Simulation summary

crystal & case & functional & remark & result \\
\hline
4-atom W cluster on the hydroxylated α-Al2O3(0001) surface (bridging OH density 15.3 nm⁻²) & best structure from the search, no reaction with the substrate & GGA-PBEsol & the same calculation in r2SCAN+rVV10 missed its lab check; may include a change of the surface itself; rests on an intact structure that is metastable against reacting with the surface & cluster binding energy per atom vs. separated adatoms on the surface (positive = bound) 3.86 eV; ΔE for detaching one adatom to infinite separation on the surface 5.49 eV; energy per atom relative to the bulk metal 4.17 eV; average energy per atom needed to remove all atoms of the cluster from the surface to vacuum as free atoms 4.98 eV; binding energy relative to separate adsorbed clusters of 2 and 2 atoms (positive if bound) 6.03 eV \\
Ta vacancy in a stack of monoclinic HfO2(001) between TaC(001) electrodes & outermost electrode layer at interface 1, site coordinated by 5 C + 1 O, 7.5×10¹³ cm⁻² & r²SCAN & one site in one model & shortest distance between C atoms across the vacancy 3.21 Å \\
amorphous In-Ga-Zn oxide (In:Ga:Zn = 2:1:1) & In atom (bonded to 5 O; 3.74 Å from the defect) at an O vacancy (charge 0; the missing O was bonded to 2 Ga and 1 Zn; nearest metals Ga at 1.4 Å, Ga at 1.5 Å, Zn at 2.1 Å, Ga at 2.8 Å and Ga at 3.7 Å) & r²SCAN & such values missed their lab check, which had only other elements; a learned potential made the glass & indium-115 quadrupolar coupling C_Q 116 MHz; EFG asymmetry parameter η 0.41 \\
clean Si(001)-2x1 & reaction SnH4(g) → SnH3* + H* (dissociative adsorption) at neighbouring atoms of two dimers in one row (bare Si and bare Si), 2.36 nm² surface cell & r²SCAN+rVV10 & not checked against measurements & adsorption energy before reaction (negative if bound) -0.70 eV \\
amorphous InGaZnO_x (In/Ga/Zn molar ratio 4/2/3) & O atom (bonded to 3 In and 1 Ga; 2.91 Å from the defect) at an O vacancy (charge +2; the missing O was bonded to 2 In, 1 Ga and 1 Zn; nearest metals Zn at 1.8 Å, Ga at 2.5 Å, In at 2.6 Å, In at 2.7 Å and Zn at 3.5 Å) & HSE06 on r²SCAN geometries & such values missed their lab check; a learned potential made the glass; the structure isn't a minimum in HSE06 & ¹⁷O quadrupole coupling C_Q (eQV_zz/h) 2.58 MHz \\
α-cristobalite SiO2(101) slab with single (Q3) silanols at a coverage of 4.9 nm⁻² & C atom (bonded to 3 C and La; one of 3 alike) of intact adsorbed La(iPrCp)3, 0.61 nm⁻² coverage & HSE06 ΔSCF on r²SCAN+rVV10 geometries & its lab check passed, but had no case like this; less sure, as electrons probably drifted into a level that the hole pulls down & C 1s XPS peak position on a binding-energy scale zeroed at the adsorbate-free surface's vacuum level and calibrated with one measured line 289.03 eV \\
bare tungsten(110) & reaction C2H5O* → C2H5* + O* at a full inhibitor layer of ethanol (bound by EtOH → C2H5O* + ½ H2; 6.7 per nm²), 1.48 nm² supercell & r²SCAN+rVV10 & this method missed its lab check on layers' densities and losses; a lower path may exist & activation barrier 0.79 eV \\
amorphous Ga2O3 & Ga atom (with a share of the trapped electrons; neighbours O at 1.81, 1.93 and 1.95 Å; nearest metal Ga at 2.42 Å; 1.34 Å from the defect) at an O vacancy (charge 0; the missing O was bonded to 3 Ga; nearest metals Ga at 1.3 Å, Ga at 1.8 Å, Ga at 1.9 Å, Ga at 3.2 Å and Ga at 3.4 Å) & HSE06 ΔSCF on r²SCAN geometries & not checked against measurements; a learned potential made the glass; includes a lasting rearrangement of the glass & Ga 2p XPS binding energy shift vs. the mean over Ga atoms in the defect-free film -0.46 eV \\